DFT results

1. the aqueous cleavage of the Si-N bond of SiH2(NH2)-NHSiH3 (a cluster model of hydrogen-rich nitride or polysilazane) by water, 3 further explicit waters, in pure water, associative path: ωB97M-V/SMD//B3LYP-D4 (remark: this method missed its lab check) electronic complexation energy (reactant complex minus separated reactants) -33.1 kJ mol⁻¹, electronic energy of transition state 1 (silicon–oxygen bond formation) referenced to the infinitely separated reactants 32.5 kJ mol⁻¹, electronic energy ΔE of the first intermediate (an adduct) with the separated reactants as zero -69.8 kJ mol⁻¹, relative electronic energy of TS2 (H transfer, separated reactants as zero) -19.6 kJ mol⁻¹, electronic energy ΔE of intermediate 2 (adduct) referenced to the free reactants -31.3 kJ mol⁻¹, electronic energy of TS3 (H transfer) relative to the separated reactants -29.5 kJ mol⁻¹